DFT results

Ag2 Al1 Cl6 Fe1 I2 [P1], 1/1 superlattice | MACE-MPA-0 (machine-learned potential) (remark: doubtful: it relaxed to a cell whose proportions differ from the given one's by over 8%) | Hill shear modulus: 2.93 GPa | isotropic Young's modulus in the Voigt–Reuss–Hill (VRH) scheme: 7.38 GPa | Poisson's ratio (Voigt–Reuss–Hill average): 0.258 | isotropic aggregate V$_P$: 1.763 km s⁻¹ | polycrystalline transverse sound velocity: 1.007 km s⁻¹ | Debye temperature derived from elastic moduli: 100.3 K
Al2 La1 Pd1 [Cmcm] | PET-MAD-S 1.6 (machine-learned potential) | Hill shear modulus: 28.77 GPa | isotropic Young's modulus in the Voigt–Reuss–Hill (VRH) scheme: 76.84 GPa | ω$_{max}$(Γ) of the simulation cell: 318.8 cm⁻¹ | Poisson's ratio (Voigt–Reuss–Hill average): 0.336 | isotropic aggregate V$_P$: 4.515 km s⁻¹ | polycrystalline transverse sound velocity: 2.246 km s⁻¹